Formula; Space group; Case; Functional; Remark; Frequency at which the normalised accumulated lattice thermal conductivity reaches 50% [cm⁻¹]; Frequency at which the normalised accumulated lattice thermal conductivity reaches 90% [cm⁻¹]
NiTiF6; R-3; at 300 K; r2SCAN+U; -; 74; 220
Ni4B3; C2/c; at 300 K; r2SCAN meta-GGA; -; 82; 186
sulphotsumoite (Bi3STe2); -; calculated at 300 K; r2SCAN+rVV10; -; 31; 82
Lu2O5Ti; Pnma; calculated at 300 K; r2SCAN meta-GGA; -; 51; 146
Hf2La2O5Se2; I4/mmm; calculated at 300 K; r2SCAN meta-GGA; -; 59; 197
indium oxide hydroxide (InO(OH)); Pmn2_1; calculated at 600 K; r2SCAN meta-GGA; -; 75; 173
Cr2S4Zr; C2/m; calculated at 600 K; r2SCAN meta-GGA; -; 65; 150
MgMnO3; Pnma; calculated at 300 K; r2SCAN+U; -; 91; 332
potassium magnesium hydride (KMgH3); Pm-3m; calculated at 300 K; r2SCAN meta-GGA; -; 85; 240
NaPRb2; P6_3/mmc; calculated at 300 K; r2SCAN+rVV10; -; 40; 142
Bi2Sn2Te5; P-3m1; calculated at 300 K; r2SCAN+rVV10; -; 32; 89
GaVO4; Cmcm; at 300 K; r2SCAN meta-GGA; -; 78; 224
KLuO2; R-3m; at 600 K; r2SCAN meta-GGA; -; 88; 162
Ba2Zn2SbAsF2; P4mm; at 300 K; r2SCAN meta-GGA; These force constants put the top of the spectrum at 286 cm⁻¹, where frozen waves give 309, so the fit is doubtful; 46; 91
Cu4CrSe4; I-42m; at 300 K; r2SCAN meta-GGA; -; 27; 62
GdLu7O12; I2_12_12_1; calculated at 300 K; r2SCAN meta-GGA; -; 47; 114